Calculated properties

Formula, Space group, Case, Functional, Result
alpha-GaN, -, As_N-O_N, HSE06, net spin moment (charge +2) 1 μB; net spin moment (charge +1) 0 μB
Ca2Ni12P7, P-6, "(0001) surface, ending in CaNi6P4 over CaNi6P3", r2SCAN, work function 4.41 eV